Compound	Symmetry	Functional	Result
CdBiTlTe3	P2_1/m	r2SCAN+rVV10	formation energy per atom -0.4 eV/atom
CuPd14Mn	P4/mmm	r²SCAN	dNN(Pd–Cu) 2.72 angstrom; nearest-neighbour Pd–Pd distance 2.72 angstrom; dNN(Mn–Pd) 2.73 angstrom